transition-state theory on HSE06-D3(BJ)//r2SCAN+rVV10 predicts that (cyclopentadienyl)trimethoxohafnium adsorbed on a full inhibitor layer of bis(dimethylamino)dimethylsilane (bound by SiMe2(NMe2)2 + H* → SiC4H12N* + C2H7N; 2.1 per nm²) on amorphous SiO2 with 4.1 OH per nm² (1.45 nm² cell, gas at 10 Pa) (remark: not checked against measurements; one patch of a glass that a learned potential made; the slab has a lower form; with estimated vibrations) has a log10 θ<sub>mol</sub>,eq (fractional, non-reactive) at 250 °C of -7.9.